{"formula": "amorphous SiO₂ with 4.1 OH groups per square nanometer", "case": "reaction O-H* + O-V(NMe2)3* → (O)2V(NMe2)2* + HNMe2 (later ligand exchange; following O-H* + V(NMe2)4 → O-V(NMe2)3* + HNMe2; the grafted V is bonded to one O of the surface), A = 1.45 nm² per surface cell", "xc": "transition-state theory on r2SCAN+rVV10", "remark": "this method missed its lab check on barriers; a higher saddle may lie on the way; one patch of a glass that a learned potential made; the products lie above the transition state", "log10(k/s⁻¹) at 100 °C": 6.6, "log10(k/s⁻¹) at 200 °C": 7.8, "log10(k/s⁻¹) at 300 °C": 8.6, "log10(k/s⁻¹) at 400 °C": 9.1}